rhombohedral Sb(0001) deposited on scheelite CaWO4(001) by r²SCAN+rVV10 with HSE06 band edges (remark: this method failed a lab check: a barrier's change between two metals on one substrate) → electron barrier height 1.54 eV, hole barrier height 4.05 eV
rhombohedral Sr2NBr(10-14) on hexagonal LaSeF(10-10) by r²SCAN+rVV10 with HSE06 band edges → valence band offset (Sr2NBr relative to LaSeF) 0.658 eV, conduction band offset (Sr2NBr relative to LaSeF) 1.09 eV
pyrite-type PdSb2(110)/orthorhombic In4Te3(010) interface by r²SCAN+rVV10 (remark: this method failed a lab check: work of separation) → W_sep 0.627 J/m²
tetragonal BaTe2(112)/rhombohedral InSe(0001) interface by r²SCAN+rVV10 → W_sep 0.312 J/m², minimum interfacial distance 3.19 Å, interface dipole Δ -0.331 eV
NSiTa3 (No. 63) by r²SCAN → density ρ 14.01 g/cc, ΔE vs. competing phases 84 meV/atom, cohesive energy per atom 7.46 eV/atom, N(E_F) 0.33 per eV per atom
tetragonal WB(001)/bct Pa(101) interface by r²SCAN+rVV10 → W_sep 4.27 J/m², minimum interfacial distance 2.46 Å, contact potential difference Φ(WB) − Φ(Pa) 1.04 eV
L12 CuAu3(111)/cubic Si(111) interface by r²SCAN+rVV10 (remark: this method failed a lab check: work of separation) → W_sep 2.66 J/m²
orthorhombic YCuS2(100)/rhombohedral KLaS2(10-14) interface by r²SCAN+rVV10 → W_sep 0.441 J/m², minimum interfacial distance 2.70 Å, interface dipole Δ 1.05 eV
cubic CdTe(110) on cubic CaTe(100) by r²SCAN+rVV10 with HSE06 band edges → valence band offset (CdTe relative to CaTe) 0.0513 eV, conduction band offset (CdTe relative to CaTe) -0.682 eV
Os(0001) coating on W2C(111) (ζ-Fe2N type) by r²SCAN+rVV10 → W_sep 4.29 J/m², work of adhesion (capped at twice the metal surface energy) 4.29 J/m², contact angle θ 79.8 deg, equilibrium interface separation d_eq 1.82 Å
TiAl–CdTe(001) interface by r²SCAN with HSE06 band edges (remark: this method failed a lab check: a barrier's change between two contacts on one III–V crystal; this method failed a lab check: a barrier's change between two nitrides or other such compounds on Si or Ge) → electron barrier height 0.460 eV, hole barrier height 0.783 eV
Td-WTe2(001) deposited on hexagonal AlN(11-20), coincidence cell 3 by r²SCAN+rVV10 with HSE06 band edges (remark: this method failed a lab check: a barrier's change between two metals on one substrate) → electron barrier height 3.46 eV, hole barrier height 2.18 eV
bcc Mo(100)/tetragonal Ba2SnO4(001) interface by r²SCAN+rVV10 (remark: this method failed a lab check: work of separation) → W_sep 1.11 J/m²
cubic Ge(111)/rhombohedral Al2O3(0001) interface by r²SCAN+rVV10 → W_sep 0.788 J/m², minimum interfacial distance 1.99 Å, interface dipole Δ 1.17 eV
wurtzite-stannite Cu2MgSiSe4(010) on hexagonal CdS(10-10) by r²SCAN+rVV10 with HSE06 band edges → valence band offset (Cu2MgSiSe4 relative to CdS) 0.599 eV, conduction band offset (Cu2MgSiSe4 relative to CdS) 0.524 eV
P63/mmc Cr2AlC(0001) on P-3m1 Nd2O2S(0001) by r²SCAN+rVV10 (remark: this method failed a lab check: work of separation) → W_sep 2.15 J/m²